Within SG4, TiPtO4 in I41md, tetragonal is found to have an elastic stiffness constant C13 of 204.1 GPa, an elastic stiffness constant C33 of 408.8 GPa, an elastic stiffness constant C44 of 94.80 GPa, a Hill-averaged Poisson ratio of 0.351, a longitudinal sound velocity vl (polycrystalline) of 6.612 km/s and a transverse wave speed cT in a polycrystalline solid of 3.168 km/s.

Within r2SCAN, TaPd in P4/mmm, tetragonal is found to have an elastic stiffness constant C13 of 156.5 GPa, an elastic stiffness constant C33 of 358.0 GPa, an elastic stiffness constant C44 of 119.6 GPa, a Hill-averaged Poisson ratio of 0.343, a longitudinal sound velocity vl (polycrystalline) of 4.701 km/s and a transverse wave speed cT in a polycrystalline solid of 2.298 km/s.

Cd5SeTe4 in I-4m2 was studied in PBEsol, where its elastic stiffness constant C13 equals 37.37 GPa, its elastic stiffness constant C33 equals 53.57 GPa, its elastic stiffness constant C44 equals 19.90 GPa, its Hill-averaged Poisson ratio equals 0.351, its longitudinal sound velocity vl (polycrystalline) equals 3.272 km/s and its transverse wave speed cT in a polycrystalline solid equals 1.567 km/s.

ordered CdS0.25Se0.5Te0.25 in I-42m, tetragonal was studied in PBEsol, where its elastic stiffness constant C13 equals 45.20 GPa, its elastic stiffness constant C33 equals 62.71 GPa, its elastic stiffness constant C44 equals 22.76 GPa, its Hill-averaged Poisson ratio equals 0.362, its longitudinal sound velocity vl (polycrystalline) equals 3.590 km/s and its transverse wave speed cT in a polycrystalline solid equals 1.670 km/s.

LaAu2Al in R-3m, rhombohedral was studied in PBEsol, where its elastic stiffness constant C13 equals 77.48 GPa, its elastic stiffness constant C33 equals 98.37 GPa, its elastic stiffness constant C44 equals 26.30 GPa, its Hill-averaged Poisson ratio equals 0.366, its longitudinal sound velocity vl (polycrystalline) equals 3.502 km/s and its transverse wave speed cT in a polycrystalline solid equals 1.612 km/s.

Fe3CoPt2 in P4/mmm, tetragonal was studied in PBEsol, where its elastic stiffness constant C13 equals 191.9 GPa, its elastic stiffness constant C33 equals 308.5 GPa, its elastic stiffness constant C44 equals 123.0 GPa, its largest local magnetic moment (spin contribution) equals 2.943 Bohr magnetons, its Hill-averaged Poisson ratio equals 0.313 and its longitudinal sound velocity vl (polycrystalline) equals 5.092 km/s.

Within r2SCAN, Hf2MoRu in P4/mmm, tetragonal is found to have an elastic stiffness constant C13 of 126.9 GPa, an elastic stiffness constant C33 of 324.5 GPa, an elastic stiffness constant C44 of 58.70 GPa, a Hill-averaged Poisson ratio of 0.341, a longitudinal sound velocity vl (polycrystalline) of 4.579 km/s and a transverse wave speed cT in a polycrystalline solid of 2.250 km/s.

Within LDA+U, Li3PSe4 (lithium tetraselenophosphate) in I-42m, tetragonal is found to have an elastic stiffness constant C13 of 29.98 GPa, an elastic stiffness constant C33 of 33.52 GPa, an elastic stiffness constant C44 of 15.91 GPa, a Hill-averaged Poisson ratio of 0.372, a longitudinal sound velocity vl (polycrystalline) of 3.536 km/s and a transverse wave speed cT in a polycrystalline solid of 1.595 km/s.

Cs2SrH4 in I4/mmm, tetragonal was studied in PBEsol, where its elastic stiffness constant C13 equals 6.50 GPa, its elastic stiffness constant C33 equals 31.23 GPa, its elastic stiffness constant C44 equals 7.46 GPa, its Hill-averaged Poisson ratio equals 0.232, its longitudinal sound velocity vl (polycrystalline) equals 2.941 km/s and its transverse wave speed cT in a polycrystalline solid equals 1.738 km/s.

Within PBEsol, CaLa2Zn in P4/mmm, tetragonal is found to have an elastic stiffness constant C13 of 20.90 GPa, an elastic stiffness constant C33 of 26.21 GPa, an elastic stiffness constant C44 of 24.70 GPa, a Hill-averaged Poisson ratio of 0.252, a longitudinal sound velocity vl (polycrystalline) of 3.117 km/s and a transverse wave speed cT in a polycrystalline solid of 1.795 km/s.

Within vdW-DF-cx, Sr2SI2 in R-3m is found to have an elastic stiffness constant C13 of 9.26 GPa, an elastic stiffness constant C33 of 25.28 GPa, an elastic stiffness constant C44 of 8.46 GPa and a Hill-averaged Poisson ratio of 0.243.

Within PBEsol, MgPd2Ag in P4/mmm, tetragonal is found to have an elastic stiffness constant C13 of 125.6 GPa, an elastic stiffness constant C33 of 147.1 GPa, an elastic stiffness constant C44 of 81.50 GPa, an orientationally averaged unscreened plasma frequency of 5.678 eV, an ab-plane unscreened plasma frequency of 5.833 eV and an intraband plasma energy for polarisation parallel to the c axis of 5.356 eV.

Within PBEsol, HgMg2SSe2 in P3m1, trigonal is found to have an elastic stiffness constant C13 of 35.89 GPa, an elastic stiffness constant C33 of 78.80 GPa, an elastic stiffness constant C44 of 13.47 GPa, a Hill-averaged Poisson ratio of 0.365, a longitudinal sound velocity vl (polycrystalline) of 3.891 km/s and a transverse wave speed cT in a polycrystalline solid of 1.793 km/s.

SrPb2Te3 in P-3m1, trigonal was studied in HSE06, where its elastic stiffness constant C13 equals 29.70 GPa, its elastic stiffness constant C33 equals 59.80 GPa, its elastic stiffness constant C44 equals 35.46 GPa, its Hill-averaged Poisson ratio equals 0.250, its longitudinal sound velocity vl (polycrystalline) equals 3.209 km/s and its transverse wave speed cT in a polycrystalline solid equals 1.852 km/s.

VZrS3Te in P3m1, trigonal was studied in rVV10, where its elastic stiffness constant C13 equals 11.09 GPa, its elastic stiffness constant C33 equals 43.91 GPa, its elastic stiffness constant C44 equals 9.94 GPa, its largest local magnetic moment (spin contribution) equals 1.189 Bohr magnetons and its Hill-averaged Poisson ratio equals 0.267.

Within PBEsol+D3(BJ), ordered MgSe0.2Te0.8 in I-4m2, tetragonal is found to have an elastic stiffness constant C13 of 37.34 GPa, an elastic stiffness constant C33 of 47.77 GPa, an elastic stiffness constant C44 of 17.26 GPa, a Hill-averaged Poisson ratio of 0.369, a longitudinal sound velocity vl (polycrystalline) of 3.923 km/s and a transverse wave speed cT in a polycrystalline solid of 1.790 km/s.

Within BLYP, ordered Cd0.25Zn0.75O in P-4m2, tetragonal is found to have an elastic stiffness constant C13 of 103.9 GPa, an elastic stiffness constant C33 of 130.9 GPa, an elastic stiffness constant C44 of 46.58 GPa, a Hill-averaged Poisson ratio of 0.383, a longitudinal sound velocity vl (polycrystalline) of 5.248 km/s and a transverse wave speed cT in a polycrystalline solid of 2.287 km/s.

Within PBEsol, BaCaPCl in R3m, rhombohedral is found to have an elastic stiffness constant C13 of 21.90 GPa, an elastic stiffness constant C33 of 47.21 GPa, an elastic stiffness constant C44 of 16.11 GPa, a Hill-averaged Poisson ratio of 0.288, a longitudinal sound velocity vl (polycrystalline) of 4.003 km/s and a transverse wave speed cT in a polycrystalline solid of 2.184 km/s.

ordered AlAs0.5Sb0.5 in P-4m2, tetragonal was studied in GAM, where its elastic stiffness constant C13 equals 34.67 GPa, its elastic stiffness constant C33 equals 86.94 GPa, its elastic stiffness constant C44 equals 42.63 GPa, its Hill-averaged Poisson ratio equals 0.225, its empirically estimated Vickers hardness equals 5.248 GPa and its longitudinal sound velocity vl (polycrystalline) equals 5.073 km/s.

Within PBEsol, Mo2RuNi in P4/mmm, tetragonal is found to have an elastic stiffness constant C13 of 212.3 GPa, an elastic stiffness constant C33 of 438.7 GPa, an elastic stiffness constant C44 of 172.6 GPa, an orientationally averaged unscreened plasma frequency of 6.446 eV, an ab-plane unscreened plasma frequency of 6.395 eV and an intraband plasma energy for polarisation parallel to the c axis of 6.546 eV.

Sr3OS2 in P-3m1, trigonal was studied in LDA, where its elastic stiffness constant C13 equals 45.58 GPa, its elastic stiffness constant C33 equals 113.4 GPa, its elastic stiffness constant C44 equals 52.64 GPa, its Hill-averaged Poisson ratio equals 0.263, its longitudinal sound velocity vl (polycrystalline) equals 5.284 km/s and its transverse wave speed cT in a polycrystalline solid equals 2.999 km/s.

ScAgSi in P-6m2, hexagonal was studied in HSE06, where its elastic stiffness constant C13 equals 67.50 GPa, its elastic stiffness constant C33 equals 119.5 GPa, its elastic stiffness constant C44 equals 65.31 GPa, its Hill-averaged Poisson ratio equals 0.261, its longitudinal sound velocity vl (polycrystalline) equals 5.663 km/s and its transverse wave speed cT in a polycrystalline solid equals 3.220 km/s.

hcp Mn in P63/mmc was studied in PBEsol, where its elastic stiffness constant C13 equals 182.8 GPa, its elastic stiffness constant C33 equals 567.0 GPa, its elastic stiffness constant C44 equals 124.4 GPa, its Hill-averaged Poisson ratio equals 0.316, its longitudinal sound velocity vl (polycrystalline) equals 7.414 km/s and its transverse wave speed cT in a polycrystalline solid equals 3.848 km/s. When Mn (A12, I-43m) is measured, the longitudinal speed of sound is 5560 m/s and the transverse speed of sound is 3280 m/s. When Mn (I-43m) is measured, the Poisson's ratio is 0.24 (polycrystal, derived from measured elastic moduli).

Rb2PBr5 in I4mm, tetragonal was studied in BLYP+D3(BJ), where its elastic stiffness constant C13 equals 13.84 GPa, its elastic stiffness constant C33 equals 24.08 GPa, its elastic stiffness constant C44 equals 12.28 GPa, its Hill-averaged Poisson ratio equals 0.275, its longitudinal sound velocity vl (polycrystalline) equals 2.832 km/s and its transverse wave speed cT in a polycrystalline solid equals 1.578 km/s.

Within PBEsol, Sc2ZrZn in P4mm, tetragonal is found to have an elastic stiffness constant C13 of 66.67 GPa, an elastic stiffness constant C33 of 92.71 GPa, an elastic stiffness constant C44 of 53.09 GPa, an orientationally averaged unscreened plasma frequency of 2.860 eV, an ab-plane unscreened plasma frequency of 2.997 eV and an intraband plasma energy for polarisation parallel to the c axis of 2.566 eV.

LuH2Cl in R-3m, rhombohedral was studied in optPBE-vdW, where its elastic stiffness constant C13 equals 8.52 GPa, its elastic stiffness constant C33 equals 45.19 GPa, its elastic stiffness constant C44 equals 9.13 GPa and its Hill-averaged Poisson ratio equals 0.254.

TaRhNi2 in I-4m2, tetragonal was studied in PBEsol, where its elastic stiffness constant C13 equals 209.8 GPa, its elastic stiffness constant C33 equals 377.2 GPa, its elastic stiffness constant C44 equals 126.3 GPa, its orientationally averaged unscreened plasma frequency equals 4.013 eV, its ab-plane unscreened plasma frequency equals 4.029 eV and its intraband plasma energy for polarisation parallel to the c axis equals 3.981 eV.

MgGeN2 (magnesium germanium nitride) in I-42d, tetragonal was studied in PBEsol, where its elastic stiffness constant C13 equals 137.0 GPa, its elastic stiffness constant C33 equals 176.9 GPa, its elastic stiffness constant C44 equals 136.1 GPa, its Hill-averaged Poisson ratio equals 0.284, its longitudinal sound velocity vl (polycrystalline) equals 7.720 km/s and its transverse wave speed cT in a polycrystalline solid equals 4.242 km/s.

Within PBEsol, CaMg2PAs in P3m1, trigonal is found to have an elastic stiffness constant C13 of 28.98 GPa, an elastic stiffness constant C33 of 93.41 GPa, an elastic stiffness constant C44 of 45.40 GPa, a Hill-averaged Poisson ratio of 0.211, a longitudinal sound velocity vl (polycrystalline) of 6.146 km/s and a transverse wave speed cT in a polycrystalline solid of 3.718 km/s.

Rb4CdP2 in R-3m, rhombohedral was studied in PBEsol, where its elastic stiffness constant C13 equals 7.48 GPa, its elastic stiffness constant C33 equals 36.77 GPa, its elastic stiffness constant C44 equals 5.05 GPa, its Hill-averaged Poisson ratio equals 0.296, its longitudinal sound velocity vl (polycrystalline) equals 2.851 km/s and its transverse wave speed cT in a polycrystalline solid equals 1.534 km/s.

MgScNi in I4mm, tetragonal was studied in optPBE-vdW, where its elastic stiffness constant C13 equals 50.41 GPa, its elastic stiffness constant C33 equals 69.32 GPa, its elastic stiffness constant C44 equals 42.08 GPa, its orientationally averaged unscreened plasma frequency equals 4.491 eV, its ab-plane unscreened plasma frequency equals 4.374 eV and its intraband plasma energy for polarisation parallel to the c axis equals 4.716 eV.

Ba2OPo in P4/nmm was studied in HSE06, where its elastic stiffness constant C13 equals 12.42 GPa, its elastic stiffness constant C33 equals 64.22 GPa, its elastic stiffness constant C44 equals 10.55 GPa, its Hill-averaged Poisson ratio equals 0.299, its longitudinal sound velocity vl (polycrystalline) equals 3.016 km/s and its transverse wave speed cT in a polycrystalline solid equals 1.614 km/s.